| compound | space group | system | method | remark | result |
|---|---|---|---|---|---|
| V2CrB6 | P6/mmm | (10-10) surface, 4.4 Å film | DFT (PBEsol) | - | vacuum work function 5.53 eV |
| orthorhombic Cr5Al(100) slab | Cmmm | 8.2 Å thick layer | DFT (PBEsol) | doubtful | theoretical energy band gap 0.00 eV |
| tetragonal Ti2Ag | I4/mmm | substitutional indium on the titanium site, site fraction 1/18 | DFT-LDA | doubtful: it includes the strain energy of another functional's geometry | energy of substitution -0.09 eV |
| La8CuSn2 | P-1 | - | hybrid DFT (HSE06) | - | theoretical energy band gap 0.00 eV |
| monoclinic LaSeO3F(001) slab | P21/m | 6.7 Å thick layer | TASK | - | electron affinity (EA) 0.41 eV |
| tetragonal Zr5AgIn4 | P4/mmm | - | DFT (PBEsol) | - | density of states within about 0.4 eV of the Fermi energy 0.680 states/eV per atom |
| Sn2Te2Se | - | two-dimensional (2D) nanosheet | DFT (r2SCAN) | - | unit cell dimension a 4.185 Å; out-of-plane distance between the outermost atoms 6.839 Å |
| tetragonal Sc2RhPd | P4/mmm | substitutional lithium on the palladium site, site fraction 1/8 | DFT (r2SCAN) | - | density of states within about 0.4 eV of the Fermi energy 0.559 states/eV per atom |
| monoclinic Cu2CdSnS2Se2 | C2 | substitutional bromine on the selenium site, site fraction 1/8 | AM05 | doubtful: it includes the strain energy of another functional's geometry | energy of substitution 0.44 eV |
| monoclinic MnFe3Co10 | Pm | - | MEAM (force field) | - | bulk modulus B 190 GPa |
| rhombohedral BaMoF6(11-20) slab | R-3m | 7.5 Å thick layer | BEEF-vdW | - | net spin moment 0.25 μ_B/atom |
| tetragonal Nb5W4Mo(110) slab | P4/mmm | 6.8 Å thick layer | vdW-DF2 | doubtful: it includes the strain energy of another functional's geometry | surface formation energy 2.28 J/m2 |